{"formula": "double perovskite strontium aluminum tantalate", "case": "iron substitutional on tantalum, 1 in 4", "xc": "r²SCAN+rVV10", "substitutional energy [eV]": 7.55}
{"formula": "ScIBr", "sg": "P21/m", "case": "Se substituting for Br, 1 in 8", "xc": "r²SCAN+D3(BJ)+SOC", "remark": "doubtful: it includes the strain energy of another functional's geometry", "substitutional energy [eV]": -0.47}
{"formula": "rhombohedral SrHfP2", "sg": "R3m", "case": "tellurium substitutional on phosphorus (6-fold site), 1 in 14", "xc": "DFT-PBEsol", "substitutional energy [eV]": 0.30}
{"formula": "Li2O", "sg": "Pnma", "case": "Si substituting for Li (4-fold site), 1 in 32", "xc": "DFT (LDA)", "remark": "doubtful: it includes the strain energy of another functional's geometry", "substitutional energy [eV]": 4.46}
{"formula": "tetragonal Pt2CuAl", "sg": "P4/mmm", "case": "silver substitutional on aluminum, 1 in 8", "xc": "rev-vdW-DF2", "remark": "doubtful: it includes the strain energy of another functional's geometry", "substitutional energy [eV]": 2.50}
{"formula": "tetragonal Ga4GeSb2Te", "sg": "I-42m", "case": "bismuth substitutional on antimony, 1 in 10", "xc": "DFT-PBEsol", "substitutional energy [eV]": 0.42}
{"formula": "alpha-arsenic(III) telluride", "sg": "C2/m", "case": "molybdenum substitutional on tellurium (site 1 of 3), 1 in 18", "xc": "DFT (LDA)", "remark": "doubtful: it includes the strain energy of another functional's geometry", "substitutional energy [eV]": 2.25}
{"formula": "Ti2NiB2", "sg": "P4/mbm", "case": "Co substituting for Ni, 1 in 8", "xc": "AM05", "remark": "doubtful: it includes the strain energy of another functional's geometry", "substitutional energy [eV]": -0.25}
{"formula": "orthorhombic MgPdNiO4", "sg": "Imma", "case": "platinum substitutional on palladium, 1 in 4", "xc": "hybrid DFT (HSE06)", "substitutional energy [eV]": -0.63}
{"formula": "BSeS", "sg": "P-1", "case": "Sb substituting for Se, 1 in 12", "xc": "r²SCAN+D3(BJ)-ATM", "remark": "doubtful: it includes the strain energy of another functional's geometry", "substitutional energy [eV]": 1.23}
{"formula": "orthorhombic Sr2Au4Ge3Sb", "sg": "C222", "case": "calcium substitutional on strontium, 1 in 6", "xc": "WC", "remark": "doubtful: it includes the strain energy of another functional's geometry", "substitutional energy [eV]": 0.40}
{"formula": "tetragonal SrRhCoSi2", "sg": "I-4m2", "case": "nickel substitutional on silicon, 1 in 10", "xc": "DFT (r2SCAN)", "substitutional energy [eV]": 2.24}
{"formula": "A15 Mo3Ge", "sg": "Pm-3n", "case": "In substituting for Ge, 1 in 8", "xc": "DFT (r2SCAN)", "substitutional energy [eV]": 1.18}
{"formula": "Sc4PtAu2Zn", "sg": "R-3m", "case": "Cu substituting for Pt, 1 in 4", "xc": "SevenNet-0 (machine-learned potential)", "substitutional energy [eV]": 2.06}
{"formula": "tetragonal Ag2ZnGeTe4", "sg": "I-4", "case": "arsenic substitutional on tellurium, 1 in 16", "xc": "DFT (r2SCAN)", "substitutional energy [eV]": 0.97}
{"formula": "Ge2Si", "sg": "C2221", "case": "Al substituting for Ge (site 2 of 3), 1 in 32", "xc": "hybrid DFT (HSE06)", "remark": "doubtful: it includes the strain energy of another functional's geometry", "substitutional energy [eV]": 0.75}
{"formula": "trigonal GeSi2", "sg": "P-3m1", "case": "antimony substitutional on germanium (next to 4 Ge), 1 in 16", "xc": "DFT-PBEsol", "remark": "doubtful", "substitutional energy [eV]": 0.85}
{"formula": "orthorhombic NaCaVO4", "sg": "Cmcm", "case": "molybdenum substitutional on vanadium, 1 in 4", "xc": "hybrid DFT (HSE06)", "remark": "doubtful: it includes the strain energy of another functional's geometry", "substitutional energy [eV]": 3.23}
{"formula": "rhombohedral La3Ir8In", "sg": "R3m", "case": "tin substitutional on indium, 1 in 4", "xc": "vdW-DF", "remark": "doubtful: it includes the strain energy of another functional's geometry", "substitutional energy [eV]": 0.26}
{"formula": "rhombohedral La3Ag2Al7", "sg": "R-3m", "case": "copper substitutional on silver, 1 in 8", "xc": "SevenNet-l3i5 (machine-learned potential)", "substitutional energy [eV]": 0.03}
{"formula": "cubic TiRh3", "sg": "Pm-3m", "case": "silver substitutional on rhodium, 1 in 24", "xc": "MACE-MPA-0 (machine-learned potential)", "substitutional energy [eV]": 1.05}
{"formula": "rhombohedral Ca4MgIn3", "sg": "R-3m", "case": "silver substitutional on magnesium, 1 in 4", "xc": "DFT (r2SCAN)", "substitutional energy [eV]": -0.19}
{"formula": "1T-titanium(IV) selenide", "case": "gold substitutional on titanium, 1 in 9", "xc": "PET-OMat-S (machine-learned potential)", "remark": "doubtful: it includes the strain energy of another functional's geometry", "substitutional energy [eV]": 4.20}
{"formula": "Ag2Ga2SSe3", "sg": "C2", "case": "In substituting for Ga, 1 in 8", "xc": "DFT-PBEsol", "substitutional energy [eV]": 0.27}
{"formula": "tetragonal Zr4AuAs", "sg": "P4/mcc", "case": "titanium substitutional on zirconium, 1 in 16", "xc": "r²SCAN+D3(BJ)", "substitutional energy [eV]": 0.53}
{"formula": "tetragonal La3YIn4", "sg": "P4/mmm", "case": "silver substitutional on indium (8-fold site), 1 in 16", "xc": "DFT (r2SCAN)", "substitutional energy [eV]": 0.78}
{"formula": "rhombohedral CaZrP2", "sg": "R-3m", "case": "titanium substitutional on zirconium, 1 in 7", "xc": "rev-vdW-DF2", "remark": "doubtful: it includes the strain energy of another functional's geometry", "substitutional energy [eV]": 0.98}
{"formula": "tetragonal MnFeCo2Ni4", "sg": "P4mm", "case": "gold substitutional on nickel (next to 4 Co, 4 Fe and 4 Ni), 1 in 16", "xc": "r²SCAN+rVV10", "remark": "doubtful: it includes the strain energy of another functional's geometry", "substitutional energy [eV]": 0.68}
{"formula": "tetragonal Ca3PdAg2", "sg": "P4/mmm", "case": "nickel substitutional on palladium, 1 in 4", "xc": "AM05", "remark": "doubtful: it includes the strain energy of another functional's geometry", "substitutional energy [eV]": 1.95}
{"formula": "cubic TiAuAl", "sg": "F-43m", "case": "mercury substitutional on aluminum, 1 in 8", "xc": "DFT (LDA)", "remark": "doubtful: it includes the strain energy of another functional's geometry", "substitutional energy [eV]": 1.46}
{"formula": "monoclinic SnGe3O8", "sg": "C2", "case": "aluminum substitutional on germanium (site 2 of 2), 1 in 6", "xc": "BLYP", "remark": "doubtful: it includes the strain energy of another functional's geometry", "substitutional energy [eV]": -2.13}
{"formula": "tetragonal LaRhGa", "sg": "P4/nmm", "case": "lead substitutional on gallium, 1 in 8", "xc": "OFR2", "remark": "doubtful: it includes the strain energy of another functional's geometry", "substitutional energy [eV]": 0.68}